{"compound": "Pd4SnTe", "space_group": "Cmcm, #63", "method": "r2SCAN", "average Bader charge of Pd [e]": -0.24, "average Bader charge of Sn [e]": 0.80, "average Bader charge of Te [e]": 0.14}
{"compound": "YSnBr5", "space_group": "P21/m", "method": "r2SCAN+rVV10", "average Bader charge of Y [e]": 2.08, "average Bader charge of Sn [e]": 1.19, "average Bader charge of Br [e]": -0.65}
{"compound": "Ac2CoO6Rh", "space_group": "P21/c, #14", "method": "r2SCAN+U", "average Bader charge of Co [e]": 1.44, "average Bader charge of Rh [e]": 1.53, "average Bader charge of Ac [e]": 2.29, "average Bader charge of O [e]": -1.26}
{"compound": "AtBrSn", "space_group": "Pnma, #62", "method": "r2SCAN+rVV10", "average Bader charge of Sn [e]": 1.01, "average Bader charge of At [e]": -0.39, "average Bader charge of Br [e]": -0.62}
{"compound": "Al2CuRh4Sc", "space_group": "P4/mmm, #123", "method": "r2SCAN", "average Bader charge of Sc [e]": 1.58, "average Bader charge of Rh [e]": -1.36, "average Bader charge of Cu [e]": 0.17, "average Bader charge of Al [e]": 1.84}
{"compound": "C4H9NO3", "space_group": "P212121, #19", "method": "r2SCAN+rVV10", "average Bader charge of C [e]": 0.64, "average Bader charge of H [e]": 0.26, "average Bader charge of O [e]": -1.26, "average Bader charge of N [e]": -1.16}
{"compound": "La2Pt3Si4Zn", "space_group": "P-4m2, #115", "method": "r2SCAN", "average Bader charge of La [e]": 1.60, "average Bader charge of Pt [e]": -1.76, "average Bader charge of Zn [e]": 0.13, "average Bader charge of Si [e]": 0.49}
{"compound": "Fe4MoSc", "space_group": "F-43m, #216", "method": "r2SCAN", "average Bader charge of Sc [e]": 1.53, "average Bader charge of Mo [e]": 0.01, "average Bader charge of Fe [e]": -0.38}
{"compound": "Br4FeRb", "space_group": "P21/m, #11", "method": "r2SCAN+U+rVV10", "average Bader charge of Rb [e]": 0.86, "average Bader charge of Fe [e]": 1.43, "average Bader charge of Br [e]": -0.57}
{"compound": "Cl6FK3Mg2", "space_group": "I4/mmm, #139", "method": "r2SCAN+rVV10", "average Bader charge of K [e]": 0.87, "average Bader charge of Mg [e]": 1.76, "average Bader charge of Cl [e]": -0.87, "average Bader charge of F [e]": -0.92}
{"compound": "Ca2Pd3Sn5", "space_group": "Cmc21", "method": "r2SCAN", "average Bader charge of Ca [e]": 1.38, "average Bader charge of Pd [e]": -0.99, "average Bader charge of Sn [e]": 0.04}
{"compound": "CrRuIr2", "space_group": "P4/mmm", "method": "r2SCAN", "average Bader charge of Cr [e]": 1.06, "average Bader charge of Ru [e]": 0.06, "average Bader charge of Ir [e]": -0.56}
{"compound": "ordered Ba0.5Ca0.5GaSi", "space_group": "P63/mmc, #194", "method": "r2SCAN", "average Bader charge of Ba [e]": 1.13, "average Bader charge of Ca [e]": 1.39, "average Bader charge of Ga [e]": -0.39, "average Bader charge of Si [e]": -0.87}
{"compound": "AuLiPbSe2", "space_group": "P2/c, #13", "method": "r2SCAN+rVV10", "average Bader charge of Li [e]": 0.90, "average Bader charge of Pb [e]": 0.97, "average Bader charge of Au [e]": -0.25, "average Bader charge of Se [e]": -0.81}
{"compound": "Li2SrNpBr8", "space_group": "P-1", "method": "r2SCAN+U", "average Bader charge of Li [e]": 0.90, "average Bader charge of Sr [e]": 1.61, "average Bader charge of Np [e]": 2.18, "average Bader charge of Br [e]": -0.70}
{"compound": "Ti4Co5Zn", "space_group": "P4/mmm", "method": "r2SCAN", "average Bader charge of Ti [e]": 1.34, "average Bader charge of Co [e]": -1.07, "average Bader charge of Zn [e]": 0.01}
{"compound": "InNbO6Ti", "space_group": "P-31c, #163", "method": "r2SCAN", "average Bader charge of In [e]": 2.07, "average Bader charge of Ti [e]": 2.34, "average Bader charge of Nb [e]": 2.87, "average Bader charge of O [e]": -1.21}
{"compound": "PtS4Sb", "space_group": "C2/m, #12", "method": "r2SCAN+rVV10", "average Bader charge of Pt [e]": 0.52, "average Bader charge of Sb [e]": 1.45, "average Bader charge of S [e]": -0.49}
{"compound": "MgMnO6Y2", "space_group": "P21/c, #14", "method": "r2SCAN+U", "average Bader charge of Y [e]": 2.24, "average Bader charge of Mg [e]": 1.75, "average Bader charge of Mn [e]": 2.00, "average Bader charge of O [e]": -1.37}
{"compound": "Mo2TaV6", "space_group": "C2/m, #12", "method": "r2SCAN", "average Bader charge of Ta [e]": 0.02, "average Bader charge of V [e]": 0.30, "average Bader charge of Mo [e]": -0.92}
{"compound": "Br4Cl3SeTa3", "space_group": "P3m1, #156", "method": "r2SCAN+rVV10", "average Bader charge of Ta [e]": 1.61, "average Bader charge of Se [e]": -0.70, "average Bader charge of Br [e]": -0.58, "average Bader charge of Cl [e]": -0.60}
{"compound": "LaMnC2", "space_group": "Amm2", "method": "r2SCAN", "average Bader charge of La [e]": 1.61, "average Bader charge of Mn [e]": 0.62, "average Bader charge of C [e]": -1.11}
{"compound": "SrLaAuSe2S", "space_group": "Cmcm", "method": "r2SCAN+rVV10", "average Bader charge of Sr [e]": 1.54, "average Bader charge of La [e]": 1.83, "average Bader charge of Au [e]": -0.19, "average Bader charge of Se [e]": -1.06, "average Bader charge of S [e]": -1.07}
{"compound": "Ba2MnSe5Th", "space_group": "Cmc21, #36", "method": "r2SCAN+rVV10", "average Bader charge of Ba [e]": 1.46, "average Bader charge of Mn [e]": 1.07, "average Bader charge of Th [e]": 2.22, "average Bader charge of Se [e]": -1.24}